| formula | space group | theory | result |
|---|---|---|---|
| Zr$_{3}$TiNb$_{3}$N$_{8}$ | R$\bar{3}$m | r2SCAN meta-GGA | shortest Ti–N distance 2.11 Å; shortest Nb–N distance 2.19 Å; shortest Zr–N distance 2.22 Å |
| TlAg$_{5}$Te$_{4}$ | Immm | r2SCAN+rVV10 | N(E$_{F}$) 0.34 per eV per atom |
| Ca$_{2}$TeI$_{2}$ | R$\bar{3}$m | r2SCAN+rVV10 | average Bader charge of Ca 1.50 e; average Bader charge of Te -1.47 e; average Bader charge of I -0.76 e |
| ZrCoRhSn | F-43m | r2SCAN meta-GGA | logarithmic volume derivative of the magnetic moment 0.46; bulk modulus B 168 GPa |
| Ti$_{4}$Ir$_{7}$Sn$_{6}$ | Im$\bar{3}$m | r2SCAN meta-GGA | number of electrons in occupied 3d states per Ti atom 2.8; normalized first moment of the occupied Ti 3d projected density of states about E$_{F}$ -2.07 eV; number of electrons in occupied 5d states per Ir atom 8.1; normalized first moment of the occupied Ir 5d projected density of states about E$_{F}$ -3.04 eV; number of electrons in occupied 5s states per Sn atom 1.3; normalized first moment of the occupied Sn 5s projected density of states about E$_{F}$ -8.66 eV |
| Fr$_{2}$MoF$_{5}$ | P4/mmm | r2SCAN+U | number of electrons in occupied 4d states per Mo atom 3.9; Mo 4d-band center vs. VBM (occupied states) -2.59 eV; number of electrons in occupied 2p states per F atom 5.7; F 2p-band center vs. VBM (occupied states) -4.08 eV |
| CsCl$_{4}$ | P2$_{1}$/c | r2SCAN+rVV10 | m$_{e}$* along b 47 m0 |
| WP$_{5}$O$_{15}$ | P2$_{1}$/m | r2SCAN+U+rVV10 | energy above hull (E$_{hull}$) 100 meV atom⁻¹; crystallographic density D$_{x}$ 3.32 g/cm^3 |
| Sc$_{6}$RuBi$_{2}$ | P$\bar{6}$2m | r2SCAN meta-GGA | mean imaginary dielectric constant ε₂ due to interband transitions at wavelengths of 800 to 2500 nm 31 |
| ZrCuAu | I4mm | r2SCAN meta-GGA | calculated energy gap including spin-orbit interaction 0.00 eV |
| CsTa4S8 | R-3m | r2SCAN+rVV10 | Im ε$_{inter}$ at ħω = 0.5 eV 3.4; Im ε$_{inter}$ at ħω = 0.75 eV 7.3; Im ε$_{inter}$ at ħω = 1 eV 3.8; Im ε$_{inter}$ at ħω = 1.25 eV 4.2; Im ε$_{inter}$ at ħω = 1.5 eV 5.7; Im ε$_{inter}$ at ħω = 2 eV 2.1 |
| Li$_{2}$CoW$_{2}$O$_{8}$ | P$\bar{1}$ | r2SCAN+U | elastic stiffness constant C$_{24}$ 8.7 GPa; elastic stiffness constant C$_{25}$ 11.3 GPa; elastic stiffness constant C$_{26}$ 4.8 GPa; elastic stiffness constant C$_{34}$ 5.4 GPa; elastic stiffness constant C$_{35}$ 8.0 GPa; elastic stiffness constant C$_{36}$ 7.2 GPa |